Simulation summary

We ran transition-state theory on ωB97M-V//r2SCAN+rVV10 on SiH3(NSi2H6) adsorbed on amorphous SiO2 with 4.1 OH per 100 Å² of surface (1.45 nm² of surface per supercell) (remark: not checked against measurements; one patch of a glass that a learned potential made; the slab has a lower form) and found that its activation energy of non-dissociative desorption at 250 °C (Arrhenius) is 0.66 eV, its log10 of the molecular desorption rate constant in s⁻¹ at 150 °C is 9.4, its log10 of the molecular desorption rate constant in s⁻¹ at 250 °C is 11.0, its log10 of the molecular desorption rate constant in s⁻¹ at 350 °C is 12.0 and its log10 of the molecular desorption rate constant in s⁻¹ at 450 °C is 12.7.